DFT results

crystal & system & method & remark & result \\
\hline
added carbon atom in amorphous Ta75Si25 & in one cell, at the most stable site, with nearby atoms Ta 2.11, Ta 2.12, Ta 2.19, Ta 2.21, Ta 2.29, Ta 2.31 Å away, without zero-point energy & r2SCAN meta-GGA & not checked against measurements; a learned potential made the glass & ΔE_sol per atom at the most stable site, referenced to diamond -1.57 eV \\
added argon atom in amorphous WN & in one cell, at the most stable site, with nearby atoms W 2.54, N 2.59, N 2.62, N 2.64, N 2.68, W 2.90, W 2.92, W 3.15, W 3.19 Å away, without zero-point energy & RPBE on rescaled r²SCAN geometries & not checked against measurements; a most stable site has a host atom moved to another place, and a lower one may have been missed; a learned potential made the glass & solution energy at the most stable site per atom, relative to Ar gas 5.13 eV \\